DFT results

Compound & Case & Theory & Remark & Pair potential V(r) at r = 1.4 Å [eV] & Pair potential V(r) at r = 1.5 Å [eV] & Pair potential V(r) at r = 1.6 Å [eV] & Pair potential V(r) at r = 1.8 Å [eV] & Pair potential V(r) at r = 2 Å [eV] & Pair potential V(r) at r = 2.2 Å [eV] \\
\hline
Sr–Hg pair (neutral atoms, isolated) & lowest electronic state found, relative to the separate atoms & scalar-relativistic r²SCAN & not checked against measurements & 50.99 & 35.25 & 24.74 & 12.77 & 6.704 & 3.586 \\